First-principles data

Q: What does GGA-PBE give for the (010) face of orthorhombic intermetallic Ta3Nb (Cmmm) (9.4 Å film)?
A: The density of states within about 0.2 eV of the Fermi level is 1.383 states/eV per atom.

Q: What does GGA-PBEsol give for the (11-20) face of ε-Hf3N2 (11.2 Å film)?
A: The density of states within about 0.2 eV of the Fermi level is 0.461 states/eV per atom.

Task: estimate the r²SCAN result for the (110) face of tetragonal intermetallic Li3Ag2 (P4/mmm) (4.5 Å film) (remark: doubtful).
Answer: density of states within about 0.2 eV of the Fermi level 0.292 states/eV per atom

Q: What does GGA-PBEsol give for the (111) face of cubic intermetallic Ag3Zn (Pm-3m) (11.5 Å film)?
A: The density of states within about 0.2 eV of the Fermi level is 0.312 states/eV per atom.

Q: What does LDA give for the (001) face of monoclinic NiCoB2 (nickel cobalt boride) (P21/m) (16.0 Å film)?
A: The density of states within about 0.2 eV of the Fermi level is 0.486 states/eV per atom.

Q: What does GGA-PBE give for the (110) surface of LiAg2Cd (Fm-3m) (11.7 Å film) (remark: doubtful)?
A: The density of states within about 0.2 eV of the Fermi level is 0.340 states/eV per atom.

Task: estimate the GGA-PBEsol result for the (110) face of C49 zirconium disilicide (3.6 Å film) (remark: doubtful).
Answer: density of states within about 0.2 eV of the Fermi level 0.685 states/eV per atom

Task: estimate the GGA-PBE result for the (100) surface of Pd3Ag (I4/mmm) (5.8 Å film).
Answer: density of states within about 0.2 eV of the Fermi level 1.180 states/eV per atom

Q: What does GGA-PBE give for rock-salt zirconium(IV) carbide (Fm-3m)?
A: The density of states within about 0.2 eV of the Fermi level is 0.154 states/eV per atom and the mean Fermi velocity is 5.616 10⁵ m/s.

Q: What does GGA-PBEsol give for a (100)-oriented film of palladium monosilicide (PdSi) (about 11 Å thick, with Ge for the outermost Si)?
A: The density of states within about 0.2 eV of the Fermi level is 0.472 states/eV per atom.

Task: estimate the r²SCAN result for rhombohedral PtTe (platinum telluride) (R-3m).
Answer: density of states within about 0.2 eV of the Fermi level 0.461 states/eV per atom and mean Fermi velocity 8.077 10⁵ m/s

Task: estimate the GGA-PBEsol result for trigonal TaNbN2 (tantalum niobium nitride) (P-3m1).
Answer: density of states within about 0.2 eV of the Fermi level 0.283 states/eV per atom and mean Fermi velocity 4.448 10⁵ m/s

Task: estimate the vdW-DF-cx result for the (101) surface of Zr4CuHg (P4/mmm) (12.4 Å film).
Answer: density of states within about 0.2 eV of the Fermi level 1.034 states/eV per atom

Task: estimate the GGA-PBE result for rock-salt titanium(III) nitride.
Answer: density of states within about 0.2 eV of the Fermi level 0.408 states/eV per atom and mean Fermi velocity 7.222 10⁵ m/s

Q: What does GGA-PBEsol give for L11 PtCu?
A: The density of states within about 0.2 eV of the Fermi level is 0.418 states/eV per atom and the mean Fermi velocity is 7.453 10⁵ m/s.

Q: What does r²SCAN give for rhombohedral AlBAsSb (R3m)?
A: The density of states within about 0.2 eV of the Fermi level is 0.161 states/eV per atom and the mean Fermi velocity is 3.921 10⁵ m/s.